Simulation summary

formula	case	theory	remark	result
t-Hf0.5Zr0.5O2 (100) slab in vacuum (P42/nmc, 8 cation layers)	indexed on a 3.6 × 3.6 × 5.2 Å cell, Hf and Zr in alternate planes, with 1 × (O replaced by 2 Cl) on each face per 37 Å² cell	one-shot HSE06 on r2SCAN+rVV10 orbitals and geometries	not checked against measurements	surface energy (mean of both faces, relative to the crystal and free HCl and H2O at 0 K) 0.42 J/m²; energy relative to the bulk monoclinic (P21/c) phase and free HCl and H2O at 0 K 245.9 meV per cation; energy of the crystal that it was cut from relative to the bulk monoclinic (P21/c) phase 125.5 meV per cation
a free-standing (010) film of 6 cation layers cut from antipolar orthorhombic (Pbca) HfO2	indexed on a 10.0 × 5.2 × 5.0 Å cell, with 2 × (O replaced by NH) on each face per 50 Å² cell	LDA on r2SCAN+rVV10 geometries	not checked against measurements	surface energy (mean of both faces, relative to the crystal and free NH3 and H2O at 0 K) 2.50 J/m²; energy relative to the bulk monoclinic (P21/c) phase and free NH3 and H2O at 0 K 682.3 meV per cation; energy of the crystal that it was cut from relative to the bulk monoclinic (P21/c) phase 28.9 meV per cation